{"formula": "orthorhombic VO(SO4)", "xc": "r2SCAN+U", "calculated electronic band gap [eV]": 1.79}
{"formula": "CuMnTeO6", "sg": "Pnn2", "xc": "r2SCAN+U", "calculated electronic band gap [eV]": 0.27}
{"formula": "KTiCl3", "sg": "P63/mmc", "xc": "HSE06 hybrid DFT", "calculated electronic band gap [eV]": 2.36}
{"formula": "Zn3As2", "sg": "I-42d", "xc": "HSE06 with spin-orbit coupling", "calculated electronic band gap [eV]": 0.05, "lab value": "Zn3As2 (α): band gap = 0.93 eV (298 K)"}